When OsSi2 (space group C2/m) is calculated with HSE06+SOC, the intrinsic S(300 K) along the σ_max axis is 328 μV/K, the intrinsic S(600 K) along the σ_max axis is 223 μV/K, the intrinsic S(900 K) along the σ_max axis is 186 μV/K, the intrinsic thermopower along the second most conductive direction at 300 K is -222 μV/K, the intrinsic thermopower along the second most conductive direction at 600 K is -136 μV/K and the intrinsic thermopower along the second most conductive direction at 900 K is -114 μV/K.